First-principles data

| Formula | System | Functional | Remark | Result |
|---|---|---|---|---|
| splitting of chemisorbed SiF2I2 into adsorbed SiFI2 and a fluorine adatom on Si-terminated CoSi2(111) | - | RPBE//rev-vdW-DF2 | not checked against measurements | reaction energy (each species adsorbed separately) -0.33 eV |
| W(110), with half a layer of O in threefold hollows (2×1) | reaction HfCp(NMe2)3 → Hf(C5H5)(NMe2)2* + NMe2* (HfCp(NMe2)3 = (cyclopentadienyl)tris(dimethylamido)hafnium), 1.13 nm² cell | rev-vdW-DF2//r2SCAN+rVV10 | not checked against measurements | reaction energy (from the separated reactants to the adsorbed products) -2.01 eV |
| H loss from cyclo[CCHCH2CHCHCHCH2CH]* to the surface, giving cyclo[CCCH2CHCHCHCH2CH]* + H*, on Rh(111) | - | r2SCAN+rVV10//rev-vdW-DF2 | not checked against measurements; the slab's lower magnetic state isn't used | reaction energy (each species adsorbed separately) -0.14 eV |
| reaction (Cp)* → CHCHCHCHCH* on Ni/Si-terminated NiSi(010) (axes b < a < c) | - | optB88-vdW//rev-vdW-DF2 | not checked against measurements; the surface itself rearranges | reaction energy (each species adsorbed separately) 0.30 eV |
| CH2CHCH* fragmentation step giving C2H2* + CH2* on an Cu(111) slab | - | r2SCAN+rVV10//rev-vdW-DF2 | not checked against measurements | reaction energy (each species adsorbed separately) 0.86 eV |
| OH-terminated amorphous Al2O3 (7.2 OH nm⁻²) | reaction O-H* + SiMe3Cl → O-SiMe3* + HCl (SiMe3Cl = chlorotrimethylsilane), 1.11 nm² cell | ωB97M-V//r2SCAN+rVV10 | not checked against measurements; one patch of a glass that a learned potential made; other bonds change too; the slab has a lower form | reaction energy (from the separated reactants to the adsorbed products) -0.74 eV; reaction energy (from the separated reactants to the separated products) -0.45 eV; desorption energy of the gaseous product 0.29 eV |
| the reaction Ti(N(CH3)2)2Cl2* → Ti(CH3NCH2)(N(CH3)2)Cl2* + H* on Si-terminated C54-TiSi2(111) | - | rev-vdW-DF2 | this method puts whole depositions too far uphill | reaction energy (each species adsorbed separately) 0.46 eV |
| amorphous InGaZnO4 with 6.9 OH per nm² | reaction [C4H9S]* + Ru(tmm)(CO)3 → [C4H9S]Ru(tmm)(CO)2* + CO (Ru(tmm)(CO)3 = tricarbonyl(trimethylenemethane)ruthenium) at a full inhibitor layer of butanethiol (bound by BuSH + OH* → C4H9S* + H2O; 5.2 per nm²), 1.16 nm² cell | optB88-vdW//r2SCAN+rVV10 | not checked against measurements; one patch of a glass that a learned potential made; the slab has a lower form | reaction energy (from the separated reactants to the adsorbed products) 2.17 eV; reaction energy (from the separated reactants to the separated products) 1.99 eV |
| the reaction AlCl* → Al* + Cl* on Al/Rh-terminated RhAl(110) | - | optB88-vdW//rev-vdW-DF2 | this method puts whole depositions too far uphill | reaction energy (each species adsorbed separately) 0.82 eV |
| dissociation of adsorbed MoO2Cl into adsorbed MoO2 and Cl on Mo(111) | - | r2SCAN+rVV10//rev-vdW-DF2 | this method puts whole depositions too far uphill | reaction energy (each species adsorbed separately) -0.07 eV |
| surface reaction SiH2Cl* → SiH2* + Cl* on the Si-terminated IrSi(011) surface (axes b < a < c) | - | RPBE//rev-vdW-DF2 | not checked against measurements | reaction energy (each species adsorbed separately) -0.33 eV |
| OH-terminated amorphous HfO2 (6.7 OH nm⁻²) | reaction [C4H9S]* + Hf(NEtMe)4 → NEtMe* + [C4H9S]Hf(NEtMe)3 (Hf(NEtMe)4 = tetrakis(ethylmethylamido)hafnium) at a full inhibitor layer of butanethiol (bound by BuSH + OH* → C4H9S* + H2O; 3.3 per nm²), less one molecule per cell,, 1.19 nm² cell | ωB97M-V//r2SCAN+rVV10 | not checked against measurements; one patch of a glass that a learned potential made; the separated products may be too high | reaction energy (from the separated reactants to the separated products) 1.47 eV |
| OH-terminated amorphous Ta2O5 (4.7 OH nm⁻²) | reaction HfCp2Cl2 → Hf(C5H5)2Cl* + Cl* (HfCp2Cl2 = dichlorobis(cyclopentadienyl)hafnium), 1.27 nm² cell | rev-vdW-DF2//r2SCAN+rVV10 | not checked against measurements; one patch of a glass that a learned potential made; the slab has a lower form | reaction energy (from the separated reactants to the adsorbed products) -1.17 eV |
| Si(111), with one H on each top Si atom | etch step (*Si)SiHCl2 → *SiH + SiCl2(g) (SiCl2 leaving), 1.15 nm² cell | r2SCAN+rVV10 | this method missed its lab check on desorption | reaction energy (to the separated products) 1.99 eV; desorption energy of the gaseous product 0.35 eV |
| the reaction CH3CH(CH3)NCCH2* → CH3C(CH3)NCCH2* + H* on Si-terminated NiSi2(111) | - | RPBE//rev-vdW-DF2 | not checked against measurements | reaction energy (each species adsorbed separately) 0.49 eV |
| the reaction SiF3* → SiF2* + F* on Si-terminated NbSi2(10-12) | - | optB88-vdW//rev-vdW-DF2 | not checked against measurements | reaction energy (each species adsorbed separately) 0.29 eV |